DFT results

gaseous AsCl, name: arsenic monochloride by B2GP-PLYP-D3(BJ)//ωB97X-D3(BJ) (remark: not checked against measurements) → ionisation energy (vertical) 9.00 eV, adiabatic IP 8.91 eV, EA (vertical) 1.08 eV, adiabatic EA 1.24 eV, vertical photodetachment energy of the anion 1.33 eV
O at the [1-10] Σ11 (113) symmetric tilt grain boundary in bcc Mo, one solute atom per 0.99 nm² by DFT (PBEsol) (remark: only its sign in r2SCAN was checked against measurements) → Rice-Wang ΔW_sep per solute, no solute migration to a better surface site after cleavage (< 0 embrittling) -1.46 eV
the gas-phase reaction MoOBr4 → MoOBr3 + Br by a collision-limit estimate on ωB97M-V//PBE0-D3(BJ) (remark: not checked against measurements; unsure, as CCSD(T) disagrees) → log10 of an upper bound on the high-pressure rate constant in s⁻¹ at 200 °C 6.7, log10 of an upper bound on the high-pressure rate constant in s⁻¹ at 300 °C 8.6, log10 of an upper bound on the high-pressure rate constant in s⁻¹ at 400 °C 9.9
surface reaction HI(ads) + O(ads) → OH(ads) + I(ads) on Ni-terminated δ-Ni2Si(100) (lattice parameters b < a < c) by RPBE//rev-vdW-DF2 → energy barrier measured from the isolated adsorbed reactants 0.10 eV
Rh(C2H4)2(acac) adsorbate on Rh(211), acac: acetylacetonate by RPBE//rev-vdW-DF2 (remark: the same calculation in rev-vdW-DF2 missed its lab check) → E_ad (negative = bound) -0.04 eV, formation energy (reference phases: Rh(s), CH4(g), H2O(g), H2(g)) 11.23 eV
missing N atom at the 180° domain boundary on (21-30) in wurtzite-phase GaN, an IDB* with a kink every 2½ cells, whose step moves those kinks, charge +3, one defect per 87 Å² of wall by LDA on r²SCAN+rVV10 geometries (remark: not checked against measurements) → energy barrier for moving the defect-free domain wall over the same wall area 1.146 eV
Si vacancy near the interface of SiO2 on 4H-SiC(11-20), 3.8 Å into the 4H-SiC from interface 2, at a site bonded to 4 C by r2SCAN meta-GGA (remark: one site in one model; shallow levels aren't counted; the defect moves or rebonds away from this site) → thermodynamically stable charge state with E_F at the 4H-SiC valence band maximum 2 e, most stable charge state when E_F lies at the CBM of 4H-SiC -3 e
a-Hf2Si2O5N2, reaction Hf-N + H2O → Hf-OH + H-N of one molecule with one Hf-N bond, at one 2.08 Å bond picked as typical, with the attacked Hf bonded to 5 O and 2 N, and the leaving N to 1 Si and 2 Hf at angles of 106° and 122° to the bond by r²SCAN on r²SCAN+rVV10 geometries (remark: not checked against measurements; a learned potential made the glass; other bonds change too; the search is unsure in glasses with a metal) → energy of the unreacted molecule adjacent to the bond vs. the isolated molecule and guest-free glass -0.60 eV
CH2CH* dissociation into CH2* and CH* on W(110) by harmonic transition-state theory on RPBE//rev-vdW-DF2 → log10 of the forward rate constant in s⁻¹ at 200 °C 4.6, log10 of the forward rate constant in s⁻¹ at 300 °C 6.1, log10 of the forward rate constant in s⁻¹ at 400 °C 7.2, base-10 logarithm of the per-site reverse rate constant in s⁻¹ at 300 °C and unit coverages -0.6
amorphous SiO2 with 4.1 OH/nm², bis(cyclopentadienyl)dimethylhafnium adsorbed on a full inhibitor layer of trimethoxy(propyl)silane (bound by Si(nPr)(OMe)3 + H* → SiC5H13O2* + CH4O; 2.8 per nm²), less one molecule per cell,, 1.45 nm² cell by transition-state theory on rev-vdW-DF2//r²SCAN+rVV10 (remark: not checked against measurements; one patch of a glass that a learned potential made; the slab has a lower form; with estimated vibrations) → E_a(molecular desorption, 250 °C) in the Arrhenius rate law 0.60 eV, log10 of the rate coefficient for molecular desorption in s⁻¹ at 150 °C 10.6, log10 of the rate coefficient for molecular desorption in s⁻¹ at 250 °C 12.0, log10 of the rate coefficient for molecular desorption in s⁻¹ at 350 °C 12.9
the reaction acac* + H2O* → Hacac* + OH* on Ru(10-15), Hacac: acetylacetone (enol), acac: acetylacetonate by r²SCAN+rVV10//rev-vdW-DF2 (remark: the same calculation in rev-vdW-DF2 missed its lab check) → energy barrier measured from the isolated adsorbed reactants 0.50 eV
pristine NiAl(110), surface Ni atom (bonded to 6 Al and 3 Ni, and to C and Ni of the adsorbate; 0.1 Å above the adsorbate-free surface's top heavy atom; one of 2 alike) beside reacted Ni(CO)4 (split into C3NiO3 (on Al and Ni) and CO (on Ni)), coverage 1.08 per nm² by r²SCAN ΔSCF on r²SCAN+rVV10 geometries (remark: its lab check passed, but had no case like this; other products may be lower) → nickel 2p3/2 electron binding energy below the Fermi level after calibration against a single experimental peak 853.44 eV, ΔE_B(Ni 2p3/2) relative to the substrate line 0.57 eV, initial-state Ni 2p3/2 chemical shift referenced to the substrate signal 0.54 eV, Ni 2p3/2 final-state shift vs. the substrate line 0.03 eV